First-principles data

Q: What does BLYP give for rock-salt InAs (at p = 1 GPa)?
A: The DOS within ~0.2 eV of E_F is 0.692 states/eV per atom and the average v_F is 7.351 10⁵ m/s.

Task: estimate the PBEsol result for tetragonal MnLaSb₂ (P4/nmm).
Answer: DOS within ~0.2 eV of E_F 0.939 states/eV per atom and maximum local spin moment 3.308 μB

Q: What does HSE06 give for hexagonal Co₃MoB₂ (P6/mmm) (in the NbCo₃B₂ lattice) (remark: doubtful)?
A: The DOS within ~0.2 eV of E_F is 0.265 states/eV per atom.

Task: estimate the PBEsol result for orthorhombic Cu₄Au₅Pd (Cmmm).
Answer: DOS within ~0.2 eV of E_F 0.280 states/eV per atom, modulus of rigidity (Hill average) 45.30 GPa, VRH Young's modulus 125.1 GPa, ν_H 0.381, longitudinal sound velocity v_l (polycrystalline) 3.914 km/s and polycrystalline shear wave velocity 1.716 km/s

Q: What does SCAN+rVV10 give for Te3As4 (R-3m) (+1.2% biaxial strain in the (0001) plane)?
A: The DOS within ~0.2 eV of E_F is 0.110 states/eV per atom, the strain energy E_s is 2.452 meV/atom and the average of the two in-plane principal stresses (tension taken as positive) is 1.317 GPa.

Q: What does PBEsol give for SbRuO3 (Pm-3m) (remark: doubtful)?
A: The DOS within ~0.2 eV of E_F is 0.783 states/eV per atom, the degree of spin polarisation around E_F is -30.68 % and the maximum local spin moment is 0.620 μB.

Q: What does rev-vdW-DF2 give for WPd2Se6 (C2/m)?
A: The DOS within ~0.2 eV of E_F is 0.665 states/eV per atom.

Q: What does PBEsol give for tetragonal Ca₃Sr₂Ba (P4/mmm) ((100) plane strained biaxially by -2%)?
A: The DOS within ~0.2 eV of E_F is 1.426 states/eV per atom, the strain energy E_s is -0.033 meV/atom and the average of the two in-plane principal stresses (tension taken as positive) is -0.045 GPa.